Calculated properties

Within r²SCAN+rVV10, MoO2Cl2 adsorbed on a full inhibitor layer of acetylacetone (enol) (bound by Hacac → C5H7O2* + ½ H2; 3.3 per nm²), less one molecule per cell, on bare Mo(110) surface (1.54 nm² cell) is found to have a nearest molecule-to-surface Mo-Mo distance of 2.64 angstrom.